{"formula": "BaMgO2", "sg": "Cmcm", "xc": "r2SCAN meta-GGA", "specific heat at constant volume at 298 K [J g⁻¹ K⁻¹]": 0.426}
{"formula": "ordered AgGa0.5Al0.5O2", "sg": "P-3m1", "xc": "r2SCAN meta-GGA", "specific heat at constant volume at 298 K [J g⁻¹ K⁻¹]": 0.404}
{"formula": "Th3P4-type Th3As4", "xc": "r²SCAN+rVV10", "specific heat at constant volume at 298 K [J g⁻¹ K⁻¹]": 0.169}
{"formula": "ordered Mg0.25Cd0.75Se", "sg": "P-43m", "xc": "r²SCAN+rVV10", "specific heat at constant volume at 298 K [J g⁻¹ K⁻¹]": 0.280}
{"formula": "SrSbO2Cl", "sg": "Cmcm", "xc": "r2SCAN meta-GGA", "specific heat at constant volume at 298 K [J g⁻¹ K⁻¹]": 0.386}
{"formula": "γ-Li3PS4", "xc": "r2SCAN meta-GGA", "specific heat at constant volume at 298 K [J g⁻¹ K⁻¹]": 0.921}
{"formula": "monoclinic Gd2W3O12", "xc": "r2SCAN meta-GGA", "specific heat at constant volume at 298 K [J g⁻¹ K⁻¹]": 0.298}
{"formula": "BaInVF6", "sg": "P3m1", "xc": "r²SCAN+U", "specific heat at constant volume at 298 K [J g⁻¹ K⁻¹]": 0.479}
{"formula": "BaSb2B4O12", "sg": "C2/c", "xc": "r2SCAN meta-GGA", "specific heat at constant volume at 298 K [J g⁻¹ K⁻¹]": 0.470}
{"formula": "CuPN2", "sg": "I-42d", "xc": "r2SCAN meta-GGA", "specific heat at constant volume at 298 K [J g⁻¹ K⁻¹]": 0.519}
{"formula": "α-GdB3O6", "xc": "r2SCAN meta-GGA", "specific heat at constant volume at 298 K [J g⁻¹ K⁻¹]": 0.494}
{"formula": "Na2Cu2TeO6", "sg": "C2/m", "xc": "r2SCAN meta-GGA", "specific heat at constant volume at 298 K [J g⁻¹ K⁻¹]": 0.541}
{"formula": "GeSi2O6", "sg": "C2/c", "xc": "r2SCAN meta-GGA", "specific heat at constant volume at 298 K [J g⁻¹ K⁻¹]": 0.623}
{"formula": "CaSeO4·2H2O", "sg": "C2/c", "xc": "r²SCAN+rVV10", "specific heat at constant volume at 298 K [J g⁻¹ K⁻¹]": 0.829}
{"formula": "ZnSn(BO3)2", "sg": "R-3", "xc": "r2SCAN meta-GGA", "specific heat at constant volume at 298 K [J g⁻¹ K⁻¹]": 0.516}
{"formula": "Li3Zn2SbO6", "sg": "C2/m", "xc": "r2SCAN meta-GGA", "specific heat at constant volume at 298 K [J g⁻¹ K⁻¹]": 0.639}
{"formula": "ordered Hg0.25Cd0.75Te", "sg": "P-4m2", "xc": "r²SCAN+rVV10", "specific heat at constant volume at 298 K [J g⁻¹ K⁻¹]": 0.186}
{"formula": "NH4Al(CO3)(OH)2", "sg": "Pnma", "xc": "r²SCAN+rVV10", "specific heat at constant volume at 298 K [J g⁻¹ K⁻¹]": 1.13}
{"formula": "VP2O7", "sg": "P21", "xc": "r²SCAN+U", "specific heat at constant volume at 298 K [J g⁻¹ K⁻¹]": 0.688}
{"formula": "InIrSe3", "sg": "C2/m", "xc": "r2SCAN meta-GGA", "specific heat at constant volume at 298 K [J g⁻¹ K⁻¹]": 0.217}
{"formula": "ThB2O5", "sg": "C2/c", "xc": "r2SCAN meta-GGA", "specific heat at constant volume at 298 K [J g⁻¹ K⁻¹]": 0.375}
{"formula": "Ba3ZnTiWO9", "sg": "P63mc", "xc": "r2SCAN meta-GGA", "specific heat at constant volume at 298 K [J g⁻¹ K⁻¹]": 0.354}
{"formula": "HfSeS", "sg": "P3m1", "xc": "r²SCAN+rVV10", "specific heat at constant volume at 298 K [J g⁻¹ K⁻¹]": 0.240}
{"formula": "Ag5(PO4)Te", "sg": "P4/nmm", "xc": "r2SCAN meta-GGA", "specific heat at constant volume at 298 K [J g⁻¹ K⁻¹]": 0.297}
{"formula": "VCoSi", "sg": "F-43m", "xc": "r2SCAN meta-GGA", "specific heat at constant volume at 298 K [J g⁻¹ K⁻¹]": 0.456}
{"formula": "MnGaF5", "sg": "C2/c", "xc": "r²SCAN+U", "specific heat at constant volume at 298 K [J g⁻¹ K⁻¹]": 0.669}
{"formula": "CuScOTe", "sg": "P4/nmm", "xc": "r2SCAN meta-GGA", "specific heat at constant volume at 298 K [J g⁻¹ K⁻¹]": 0.353}
{"formula": "chlorothionite (K2Cu(SO4)Cl2)", "xc": "r2SCAN meta-GGA", "specific heat at constant volume at 298 K [J g⁻¹ K⁻¹]": 0.633}
{"formula": "Al2Se2S", "sg": "Imm2", "xc": "r²SCAN+rVV10", "specific heat at constant volume at 298 K [J g⁻¹ K⁻¹]": 0.447}
{"formula": "Cu2ZnSiTe2S2", "sg": "C2", "xc": "r2SCAN meta-GGA", "specific heat at constant volume at 298 K [J g⁻¹ K⁻¹]": 0.339}
{"formula": "MnTi(BO3)2", "sg": "R-3", "xc": "r²SCAN+U", "specific heat at constant volume at 298 K [J g⁻¹ K⁻¹]": 0.710}
{"formula": "Zn2GaV3O8", "sg": "R-3", "xc": "r²SCAN+U", "specific heat at constant volume at 298 K [J g⁻¹ K⁻¹]": 0.544}